First-principles data

Crystal, Space group, Case, Method, Remark, Result
ordered BeSn0.5Ge0.5P2 (001), I-4, "outermost layer a half layer of P, subsurface BeGe, from the bulk band edges", HSE06, -, EA 4.31 eV
Y2As4O9 (010), P-1, "outermost layer O, subsurface Y, from the bulk band edges", r2SCAN, -, EA 2.41 eV
L12-ordered Cu3Ag (110), -, "outermost layer a half layer of Cu, subsurface CuAg", r2SCAN, -, E_surf 1.46 J m-2
L21 Ni2ZrIn (111), -, "outermost layer Zr, subsurface Ni", r2SCAN, -, work function Φ 2.80 eV
Pt, Fm-3m, "V migration by the vacancy mechanism, fcc, on Pt's site, paired with a vacancy of Pt", r2SCAN, "In r2SCAN the guest polarises the host, so that the supercell has 14 Bohr magnetons at the lowest form, and 4 at the saddle", 3D migration barrier 1.58 eV; maximum saddle-point energy of jumps in which the solute moves 1.58 eV; Ea for diffusion 2.07 eV; E_f^vac 0.58 eV; solute–vacancy pair binding energy (negative = repulsive) 0.09 eV
Ba5Mn3O12F, P63/m, "(10-11) surface, ending in half a plane of O over Ba, half a plane of O and O, from the bulk band edges", HSE06, -, EA 1.89 eV
BS, P-3m1, -, r2SCAN+rVV10, -, average volume per atom 13.9 Å3/atom
RbDyO2, R-3m, "C on O's site, in the growth that favours it most", r2SCAN with HSE06 band edges, further charges may be stable, formation energy for EF in the middle of the band gap 4.85 eV
Y6ZrO12 (21-31), R-3, "outermost layer 2 O (out of 3 O), subsurface O, 2 O, Y, Y, Y2Zr, Y, Y, 2 O, O, 3 O and 3 O, from the bulk band edges", HSE06, -, EA 4.86 eV
c-BN, -, pair made of S replacing N and Mg replacing B, PBE0, -, (+/0) donor level above the valence band 0.63 eV
SrGeS3 (001), C2/m, "outermost layer SrS3, subsurface 2 Ge, from the bulk band edges", r2SCAN+rVV10, -, E_vac − E_VBM 5.27 eV
zinc-blende CdTe, -, "He interstitial migration, q = 0", r2SCAN, this method missed its lab check, 3D migration barrier 0.41 eV
4H-BaRuO3, -, tellurium dissolved at low concentration, r2SCAN, it replaces Ru, dissolution energy at saturation 1.43 eV; solute misfit volume 5.8 Å³ per solute atom
C12H24Br2FeN24O6 (101), P-1, "outermost layer H, subsurface HBr (out of HNBr), C, CH, 2 N (out of HN2), 3 N (out of 4 N) and N, from the bulk band edges", r2SCAN+rVV10, -, E_vac − E_VBM 5.04 eV
YAl3C3, P63/mmc, "(0001) surface, ending in half a plane of Y over C", r2SCAN, -, work function Φ 2.34 eV
ordered zinc-blende Si0.5Ge0.5, -, "Sb interstitial migration, q = +1", HSE06, "In r2SCAN a form with the displaced host atom further from the guest, or the host further rearranged, lies up to 0.2 eV below the lowest compact form; In r2SCAN the search met a form with two or more host atoms on other elements' sites, 1.3 eV under the path's top", 3D migration barrier 1.07 eV